{"formula": "wurtzite GaAs", "sg": "P6_3mc, no. 186", "case": "(11-20) facet, t_film = 10.0 Å", "experiment": "GaAs (zinc-blende, F-43m): surface energy 0.86 J/m² ((110) face)", "xc": "PW91", "surface energy [J/m2]": 0.49}
{"formula": "ε-FeSi-type NiSi", "case": "(001) facet, t_film = 9.0 Å", "xc": "PET-OMAD-S (machine-learned potential)", "surface energy [J/m2]": 0.98}
{"formula": "D1a MoNi4", "case": "(110) facet, t_film = 12.2 Å", "xc": "GGA-PBE", "surface energy [J/m2]": 2.47}
{"formula": "tetragonal LaIrSi3", "sg": "I4mm, no. 107", "case": "(100) facet, t_film = 4.3 Å", "xc": "GGA-PBE", "remark": "doubtful: it includes the strain energy of another functional's geometry", "surface energy [J/m2]": 1.30}
{"formula": "orthorhombic TlTaS3", "sg": "Pnma, no. 62", "case": "(010) facet, t_film = 6.9 Å", "xc": "PET-OMat-S (machine-learned potential)", "surface energy [J/m2]": 0.11}
{"formula": "argutite (GeO2)", "case": "(100) facet, t_film = 13.3 Å", "xc": "GGA-PBEsol", "surface energy [J/m2]": 1.05}
{"formula": "TiO2", "sg": "Pnma", "case": "(001) surface, 9.0 Å film", "experiment": "TiO2 (rutile, P42/mnm): mean surface energy 2.2 J/m² (surface enthalpy)", "xc": "AM05", "remark": "doubtful: it includes the strain energy of another functional's geometry", "surface energy [J/m2]": 0.86}
{"formula": "epsilon-Cu3Sn", "sg": "Pmmn, no. 59", "case": "(100) facet, t_film = 4.3 Å", "xc": "PET-OMat-S (machine-learned potential)", "surface energy [J/m2]": 0.97}
{"formula": "rhombohedral MgSiO3", "sg": "R3c, no. 161", "case": "(11-20) facet, t_film = 7.3 Å", "xc": "GGA-PBE", "surface energy [J/m2]": 0.98}
{"formula": "face-centered cubic Ni", "case": "(001) facet, t_film = 10.4 Å", "experiment": "Ni (Fm-3m): mean surface energy 2.28 J/m²", "xc": "rSCAN", "remark": "doubtful: it includes the strain energy of another functional's geometry", "surface energy [J/m2]": 2.56}
{"formula": "Ga2Al3As4Sb", "sg": "R3m", "case": "(11-20) surface, 8.2 Å film", "xc": "PET-MAD-S 1.6 (machine-learned potential)", "surface energy [J/m2]": 0.71}
{"formula": "tetragonal rutile VO2", "case": "(100) facet, t_film = 11.3 Å", "xc": "GGA-PBE", "remark": "doubtful: it includes the strain energy of another functional's geometry", "surface energy [J/m2]": 0.59}
{"formula": "bcc Fe", "sg": "Im-3m", "case": "(001) surface, 15.6 Å film", "experiment": "Fe (δ, Im-3m): mean surface energy 2.08 J/m² (at the melting point)", "xc": "MACE-MPA-0 (machine-learned potential)", "surface energy [J/m2]": 2.50}
{"formula": "monoclinic MoGeSi", "sg": "P2_1/m, no. 11", "case": "(010) facet, t_film = 5.1 Å", "xc": "GGA-PBE", "surface energy [J/m2]": 1.92}
{"formula": "monoclinic Ni5Ag2", "sg": "C2/m, no. 12", "case": "(100) facet, t_film = 10.2 Å", "xc": "PET-OMat-S (machine-learned potential)", "surface energy [J/m2]": 1.65}
{"formula": "hexagonal HfSiO4", "sg": "P6_3mc, no. 186", "case": "(10-10) facet, t_film = 5.1 Å", "xc": "MACE-MPA-0 (machine-learned potential)", "surface energy [J/m2]": 0.37}
{"formula": "monoclinic AgCu2Al3O6", "sg": "C2/m, no. 12", "case": "(100) facet, t_film = 19.4 Å", "xc": "GGA-PBEsol", "surface energy [J/m2]": 2.81}
{"formula": "orthorhombic TiSi", "sg": "Cmmm, no. 65", "case": "(010) facet, t_film = 12.6 Å", "xc": "GGA-PBEsol", "remark": "doubtful: it includes the strain energy of another functional's geometry", "surface energy [J/m2]": 1.49}
{"formula": "B2 RuAl", "sg": "Pm-3m, no. 221", "case": "(110) facet, t_film = 12.5 Å", "xc": "DFT-LDA", "surface energy [J/m2]": 2.63}
{"formula": "alpha-quartz SiO2", "sg": "P3121", "case": "(0001) surface, 9.2 Å film", "experiment": "SiO2 (quartz, P3121): mean surface energy 0.78 J/m² (powder)", "xc": "PW91", "remark": "doubtful: it includes the strain energy of another functional's geometry", "surface energy [J/m2]": 2.17}
{"formula": "wurtzite AlSb", "sg": "P6_3mc, no. 186", "case": "(10-10) facet, t_film = 11.3 Å", "xc": "DFT-LDA", "remark": "doubtful: it includes the strain energy of another functional's geometry", "surface energy [J/m2]": 0.63}
{"formula": "tetragonal Ti2Cu", "sg": "I4/mmm, no. 139", "case": "(001) facet, t_film = 10.6 Å", "xc": "r2SCAN meta-GGA", "surface energy [J/m2]": 2.83}
{"formula": "orthorhombic HfSnO4", "sg": "Cmmm, no. 65", "case": "(010) facet, t_film = 3.4 Å", "xc": "GGA-PBEsol", "remark": "doubtful: it includes the strain energy of another functional's geometry", "surface energy [J/m2]": 2.06}
{"formula": "orthorhombic Ti2Mo2CN3", "sg": "Imm2, no. 44", "case": "(100) facet, t_film = 7.2 Å", "xc": "DFT-LDA", "remark": "doubtful: it includes the strain energy of another functional's geometry", "surface energy [J/m2]": 3.14}